| formula | symmetry | theory | remark | result |
|---|---|---|---|---|
| ordered Ba<sub>0.5</sub>Ca<sub>0.5</sub>Si<sub>2</sub> | P-3m1, trigonal | r²SCAN | - | electron-phonon resistivity at 300 K 28.4 μΩ-cm |
| ordered CdS<sub>0.8</sub>Te<sub>0.2</sub> | R3m, rhombohedral | r²SCAN | - | volume 27.2 Å³/atom |
| ScLa<sub>3</sub>O | Pm-3m, cubic | PET-OMAD-S (machine-learned potential) | - | compression modulus 54 GPa |
| AuTa | Cmme, orthorhombic | PET-MAD-S 1.6 (machine-learned potential) | doubtful: it relaxed to a cell whose proportions differ from the given one's by over 8%; without LO-TO splitting | highest phonon wavenumber at q = 0 (without LO–TO splitting) 172 cm⁻¹ |